We ran DD-RSH-CAM on SnSiO<sub>3</sub> (P2/c) and found that its calculated band gap E<sub>g</sub> is 4.2 eV.
We ran PBEsol on AlSnO<sub>3</sub> (P-31m) and found that its ε<sub>s</sub> is 10.
When YPt<sub>2</sub>Ge<sub>2</sub> (P4/nmm) is calculated with HSE06 (remark: doubtful: it includes the strain energy of another functional's geometry), the E<sub>form</sub> is -1.0 eV per atom.
We ran BEEF-vdW on triclinic Li₄B₄TeSSe₆ (No. 1) and found that its hole eff. mass (directional harmonic avg.) is 0.408 m₀.
We ran Stillinger-Weber (force field) on Zn<sub>6</sub>STe<sub>5</sub> (P3m1) ((10-10) biaxial strain, ε = +1.5%) and found that its elastic strain energy is 3.613 meV per atom and its average in-plane stress (tensile positive) is 1.425 GPa.
We ran PET-OMat-S (machine-learned potential) on NiCu<sub>4</sub> (I4/mmm) and found that its E<sub>form</sub> is 0.0 eV per atom.
We ran PBEsol on LaTaO<sub>4</sub> (I4<sub>1</sub>/a) (P = 5 GPa) and found that its hole eff. mass (directional harmonic avg.) is 2.118 m₀.
When YGeTaO<sub>6</sub> (P312) ((0001) biaxial strain, ε = -2%) is calculated with PBEsol, the conduction-band effective mass is 0.67 m₀.